[RPBE//rev-vdW-DF2] reaction Ru(C2H5)Cp(CO)* → RuCp(CO)* + C2H5* on Ru(10-15) (remark: the barrier may be far too high, as the path may not begin at the reactant's lowest pose): intrinsic activation energy of the surface step, from the adsorbed reactant = 0.57 eV
[HSE] SiO₂/Si₀.₇₅Ge₀.₂₅(110) strained to Si, Si dangling bond (backed by three Si, a centre of the Pb family) near the interface, 0.9 Å into the Si0.75Ge0.25 from interface 1, total charge +1, reaction: Si-H + H on an anion → bare Si + H2 (remark: one path at one site in one model; this method missed its lab check): ΔE of the initial state vs. lone neutral DB, free H₂ and one hole at E_VBM(Si₀.₇₅Ge₀.₂₅) = -0.24 eV, energy of the transition state measured from the separated neutral dangling bond, H₂ gas molecule and hole at the top of the Si₀.₇₅Ge₀.₂₅ valence band = 0.56 eV, final-state energy relative to the isolated neutral dangling bond, gas-phase H₂ and a hole at the Si₀.₇₅Ge₀.₂₅ VBM = 0.18 eV
[DD-r2SCAN] cubic diamond (C), Ti at a substitutional site (Ti_C), in its lowest form at each charge: (+/0) thermodynamic transition level above the valence band edge = 0.18 eV, dε(+1/0)/dP, referenced to the VBM = 0 meV/GPa, pressure dependence of the (+1/0) level depth below E_C, d(E_C − E_T)/dP = 6 meV/GPa
[r2SCAN+rVV10] isolated Mo adatom on Mo(110) biaxially stretched by 1.5% (remark: this method missed its lab check on metal adatoms): adatom adsorption energy, E_ads = E(slab+atom) − E(slab) − E(atom) = -4.879 eV
[HSE] Si2N2O (Cmc21), vacancy of Si, charge -1, spin 1/2, about C1 symmetry, nucleus: Si with 1 O at 1.63 Å and 3 N at 1.71 to 1.74 Å, 1.71 Å from the atom with the most spin, the higher in isotropic coupling's size of 2 such (remark: this charge is never the stable one; the isotropic part lacks core polarization): isotropic ²⁹Si hyperfine parameter A_iso = 31.1 MHz, ²⁹Si anisotropic hyperfine parameter b (with A∥ = a + 2b) = -0.81 MHz
[ωB97X-D3(BJ)] gas-phase ligand exchange Pt(MeCp)(CH3)3 + Zn(C2H5)2 → Pt(C2H5)(MeCp)(CH3)2 + Zn(C2H5)(CH3): interatomic distance R(Pt-C) of the newly created bond in the first product = 2.05 Å, Pt-C Mayer BO (bond formed, product 1) = 0.92, partial atomic charge (Hirshfeld) on Pt in product 1 = 0.49 e, new Zn–C bond length in the second product = 1.94 Å, Mayer bond index for the Zn-C bond formed in the second product = 1.01, Zn Hirshfeld charge (product 2) = 0.48 e
[HSE06 on r2SCAN geometries] non-crystalline In–Ga–Zn oxide with [In]:[Ga]:[Zn] = 3:2:1, O atom (neighbours Ga at 1.90 Å (which has 3 O), Ga at 1.90 Å (4 O), In at 2.18 Å (5 O), In at 2.53 Å (6 O); 3.23 Å from the defect) at an O vacancy holding one H (charge 0; as H on metal; the missing O was bonded to 1 Ga and 3 Zn; nearest metals Zn at 1.7 Å, Ga at 1.8 Å, Zn at 2.0 Å, In at 3.2 Å and Ga at 3.5 Å) (remark: a learned potential made the glass; this form is never the stable one in HSE06): site-projected s spin magnetisation (PAW sphere) = 0.004 electrons, p-orbital spin population in the atom's PAW sphere = 0.061 electrons
[r2SCAN+rVV10] clean Si0.5Ge0.5(001)-2×1, band of the bend of SiH bonded to two Cl and Si (the higher in wavenumber of 2 such; one mode per cell) at the reacting site after the step SiH2Cl2(g) → SiHCl2* + H* (at the two atoms of one dimer (bare Si and bare Si)), 2.5 nm² cell (remark: not checked against measurements; this method's intensities are noisy on Si and Ge, and weak ones by twofold or more; the product may have lower forms): IR intensity per cell with the field normal to the surface = 2.2 km/mol
[HISS] N on O's site in amorphous InGaZnO4 of low density (5.53 g/cm³) (remark: a learned potential made the glass; not checked against measurements, and a related check on crystals missed; the sites that gave a value needn't be typical): RMS deviation of the O vacancy filling reaction energy from its site average (source ½N₂, q = 0 unfilled and -1 filled, electron chemical potential at the CBM) = 0.75 eV, RMS deviation of the O vacancy filling reaction energy from its site average (source ½N₂, q = +2 unfilled and -1 filled, electron chemical potential at the CBM) = 0.92 eV
[ωB97M-V//ωB97X-D3(BJ)] gaseous RhCp(NMe3), name: (cyclopentadienyl)(trimethylamine)rhodium: proportion of Rh 4d character in the vertically ionised molecular orbital = 46 %, proportion of C 2p character in the vertically ionised molecular orbital = 34 %, proportion of Rh 5s character in the vertically ionised molecular orbital = 12 %, r_rms of the orbital vacated on vertical ionisation = 1.9 Å
[RPBE] Ag5 cluster on Pt(111), lowest form found, unreacted with the surface (remark: the same calculation in r2SCAN+rVV10 missed its lab check): E_b/n relative to isolated adatoms (positive = attractive) = 0.03 eV, E_(N−1) + E_1 − E_N (adsorbed clusters and isolated adatom) = 0.08 eV, energy per atom relative to the bulk metal = -0.12 eV, E_b = (E_slab + n E_atom − E_cluster/slab)/n = 2.14 eV, dissociation energy into adsorbed 3-atom and 2-atom clusters = 0.13 eV
[DLPNO-CCSD(T)/CBS//B3LYP-D4 plus ωB97M-V/SMD solvation] aqueous-phase Si–F bond breaking induced by the OH⁻ ion in Si(SiH₃)₃–F (model cluster for halogen-etched silicon), 3 further explicit waters, etchant at 1 mol/L, associative path (remark: this method missed its lab check; the change with temperature is unreliable; rough, as its top isn't a saddle): base-10 logarithm of the per-bond Eyring rate in s⁻¹ at 80 °C and an etchant concentration of 1 mol L⁻¹ = 7.3
[GGA-PBEsol] TiSi₂ (Fddd), C54 structure, axes b < a < c, in tension along [010], other stresses relaxed: σ_true at 1% tensile strain = 3.10 GPa, σ_true at 2.5% tensile strain = 7.35 GPa, σ_true at 5% tensile strain = 13.5 GPa, σ_true at 7.5% tensile strain = 18.4 GPa, σ_true at 10% tensile strain = 22.4 GPa, σ_true at 12.5% tensile strain = 25.6 GPa
[RPBE//rev-vdW-DF2] reaction Ti(CH3NCH2)(N(CH3)2)Cl2* → Ti(N(CH3)2)Cl2* + CH3NCH2* on Al-terminated γ-TiAl(110) (remark: this method puts whole depositions too far uphill): reaction energy E_rxn, non-interacting separate adsorbates = 0.01 eV
[r2SCAN+rVV10//rev-vdW-DF2] SiCl2I2 adsorbed on Ni-terminated δ-Ni2Si(100) (axes b < a < c) (remark: the same calculation in rev-vdW-DF2 missed its lab check; some starts fell apart, so it may be short-lived): adsorption energy E_ads (negative = bound) = -1.88 eV, E_f (vs. HCl(g), SiH₄(g), HI(g), H₂(g)) = -4.86 eV
[RPBE ΔSCF on r2SCAN+rVV10 geometries] clean TiN(100) slab, O atom (in CHO2; bonded to C, and to Ti of the surface; one of 2 alike) of reacted HCOOH (split into CHO2 (on Ti) and H (on N)), coverage 0.86 per nm² (remark: not checked against measurements; other products may be lower): O 1s XPS chemical shift referenced to O bonded to C in the free HCOOH molecule after addition of the adsorbate-free surface's work function = -4.10 eV
[RPBE//r2SCAN+rVV10] β-ZrF4(100) with one added ZrF4 unit, reaction Zr* + 4 F* + CH4(g) → ZrF3(CH3)(g) + HF(g) at the added Zr atom (originally bonded to 6 F), 1.54 nm² cell (remark: r2SCAN+rVV10 missed its lab check on which materials etch): overall reaction energy per atom removed = 2.11 eV
[r2SCAN+rVV10] hydrogenated amorphous silicon carbonitride (SiCN:H) with 39% H (modelled as Si36N22C28H54), one Ne atom, at one cell's bottleneck, centred 2 Å from the nearest atom of the undisturbed glass, closest contact Ne to H 2.13 Å (remark: not checked against measurements; the glass is a bond-switching model): activation energy for permeation, from the gas phase to the top of the easiest path through the glass = 0.07 eV, activation energy for diffusion, from the most stable site to the top of the easiest path through the glass = 0.19 eV, zero-point energy correction to the permeation barrier = 0.02 eV
[RPBE + Boltzmann transport] Pd₂In₃ (P3̄m1) (remark: the same calculation in r2SCAN missed its lab check): phonon-limited electron mean free path at 295 K along the a axis, calculated as ρλ divided by the phonon-limited resistivity = 12.2 nm, electron mean free path λ along c at 295 K, from the ρλ product and the phonon-limited resistivity = 11.3 nm, λ_e along a (current-weighted, T = 295 K) = 13.2 nm, c-axis electron mean free path at 295 K (current-weighted average) = 11.8 nm
[transition-state theory on optB88-vdW//r2SCAN+rVV10] a-SiO₂ with an OH site density of 4.1 sites/nm², reaction [C2H3O2]* + Ru(cymene)(chd) → [C2H3O2]Ru(cymene)* + chd (Ru(cymene)(chd) = (1,3-cyclohexadiene)(p-cymene)ruthenium) at a full inhibitor layer of acetic acid (bound by AcOH + OH* → C2H3O2* + H2O; 3.4 per nm²), 1.45 nm² cell, gas at 10 Pa (remark: not checked against measurements; from a constrained structure, not a true saddle; one patch of a glass that a learned potential made; the products lie above the transition state; the slab has a lower form; with estimated vibrations): log10 of the site-normalised net rate (s⁻¹) at 150 °C, parallel reactions not considered = -27.1, log10 of the site-normalised net rate (s⁻¹) at 250 °C, parallel reactions not considered = -22.0, log10 of the site-normalised net rate (s⁻¹) at 350 °C, parallel reactions not considered = -18.5
[r²SCAN] tetragonal (P42/nmc) ZrO2 with Ba on 6.25% of the cation sites and compensating vacancies on 3.12% of the O sites, clamped to the polar phase's (111) plane at -2% biaxial strain, in its own lowest orientation, one quasi-random Zr30Ba2O62 cell (remark: the same calculation in r2SCAN+rVV10 missed its lab check; the tetragonal cell is distorted, and is tetragonal only on average): mean strain-clamped static permittivity, electronic plus ionic = 31.2, static permittivity normal to the film at fixed strain, with its fourfold axis at about 55° to the film's normal = 32.2, minimum principal value of the static relative permittivity tensor at fixed strain = 23.1, intermediate principal value of the clamped static dielectric tensor = 33.6, maximum principal static dielectric constant, strain-clamped = 36.9
[GGA-PBEsol] wz-AlN with Y on 8.33% of all cation sites, added plane by plane to adjacent (0001) layers, stress-free, Al44Y4N48 cell: c-axis longitudinal acoustic velocity with piezoelectric stiffening = 9.79 km s⁻¹
[LAK on r2SCAN geometries] amorphous In-Ga-Zn oxide (In:Ga:Zn = 5:1:6), Zn atom (neighbours O at 1.93, 1.94, 1.96 and 2.03 Å; nearest metal Zn at 2.91 Å; 4.52 Å from the defect) at interstitial H (charge 0; as H on metal; nearest metals Zn at 1.7 Å, In at 2.3 Å, In at 2.5 Å, In at 3.1 Å and Zn at 3.2 Å) (remark: a learned potential made the glass; the structure isn't a minimum in HSE06; this form is never the stable one in HSE06): site-projected s spin magnetisation (PAW sphere) = -0.001 electrons, p-orbital spin population in the atom's PAW sphere = 0.001 electrons, spin-up minus spin-down d occupation in the atom's PAW sphere = 0.007 electrons
[unimolecular rate theory on ωB97M(2)//PBE0-D3(BJ)] gaseous SiH2F2, 10 Pa in 100 Pa of N2 (remark: the same calculation in ωB97M-V missed its lab check on main-group rates): common logarithm of the total one-step unimolecular decomposition rate constant, in s⁻¹, at 100 °C = -38.1, common logarithm of the total one-step unimolecular decomposition rate constant, in s⁻¹, at 200 °C = -27.1, common logarithm of the total one-step unimolecular decomposition rate constant, in s⁻¹, at 300 °C = -20.0, common logarithm of the total one-step unimolecular decomposition rate constant, in s⁻¹, at 400 °C = -15.0